Calculated properties

formula; symmetry; case; measured; functional; remark; E_form [eV/atom]
V2Si5C7; R3m, No. 160; -; -; PET-OMat-S (machine-learned potential); -; -0.07
Ag2PbSnO4; P-6m2, No. 187; -; -; rSCAN; doubtful: it includes the strain energy of another functional's geometry; -0.74
NbRh; Pmma, No. 51; -; -; hybrid DFT (HSE06); -; -0.55
CoPdSi2; Pmc2_1, No. 26; -; -; DFT-LDA; doubtful: it includes the strain energy of another functional's geometry; -0.65
SnMn3STe3; P3m1, No. 156; -; -; DFT (r2SCAN); -; -0.48
Rh2Al3; P-3m1, No. 164; -; -; AM05; doubtful: it includes the strain energy of another functional's geometry; -0.78
NbZr2Te3SSe2; Cm, No. 8; -; -; HSE06+D3(BJ); -; -1.10
In8P2As4BiSb; I-42m, No. 121; -; -; DFT (PBEsol); -; -0.12
LaIn2; Cmmm, No. 65; -; -; DFT (PBEsol); -; -0.55
LaBrClI; P-1, No. 2; -; -; DFT (PBEsol); -; -2.16
PbSnMgTe3; C2/c, No. 15; C2 atomic arrangement with 71% mixed pairs; -; DFT (r2SCAN); doubtful: a label or description may not fit the structure that was computed; -0.56
Ag6SbPTe6; R3m; -; -; DFT (r2SCAN); -; -0.04
LaCo2; Fd-3m; spins ferromagnetic; -; vdW-DF-C09; doubtful: it includes the strain energy of another functional's geometry; -0.04
Ba2Ca2SbBiSe; I4mm; -; -; PET-MAD-S 1.6 (machine-learned potential); -; -1.51
PbZn3Te4; I-42m, No. 121; -; -; PET-OMAD-S+D3(BJ) (machine-learned potential); -; -0.17
Ti2SbBi; R-3m; -; -; DFT (PBEsol); -; -0.20
Co3Ni3Al5Ge; Cmm2, No. 35; -; -; MACE-MPA-0 (machine-learned potential); -; -0.54
RbCrSe2; C2/c, No. 15; -; -; DFT (PBEsol); -; -0.70
Hf3TiBi2As2; P-3m1, No. 164; P-3m1 atomic arrangement with 0% mixed pairs; -; r2SCAN+SOC; doubtful: it includes the strain energy of another functional's geometry; -0.71
K2Rb2TeSe; Imma; -; -; DFT (PBEsol); -; -1.02
Ti3Cu4SiGe; P-62m, No. 189; -; -; OFR2; doubtful: it includes the strain energy of another functional's geometry; -0.40
Co2Cu2NiAl5; P-1, No. 2; -; -; SOGGA; doubtful: it includes the strain energy of another functional's geometry; -0.46
Sr2PtAuAl12; I4/mmm, No. 139; -; -; DFT (PBEsol); -; -0.40
RbPbBr3; R-3c; -; -; mBEEF; -; -1.50
MnCo2Pb; Fm-3m, No. 225; -; -; RPA@PBEsol; doubtful: it includes the strain energy of another functional's geometry; 0.16
USi2 (uranium disilicide); Cmmm, No. 65; -; USi2 (phase not stated): formation enthalpy = -31.2 kcal/mol (298 K); DFT (PBEsol); -; -0.32
Nb3SbO8F4; Pmm2, No. 25; -; -; hybrid DFT (HSE06); -; -2.67
Ti4CO2N; P4/mmm, No. 123; -; -; MACE-MPA-0 (machine-learned potential); -; -1.98
Nb3MoC2N2; P3m1; -; -; DFT (PBEsol); -; -0.81
Pb4N2HBr; R-3m, No. 166; -; -; LAK; doubtful: it includes the strain energy of another functional's geometry; 0.19
Sc6ZnHgN2; R32, No. 155; -; -; DFT (r2SCAN); -; -1.19
Mg3WNi12; P4/mmm, No. 123; -; -; SevenNet-l3i5 (machine-learned potential); -; -0.11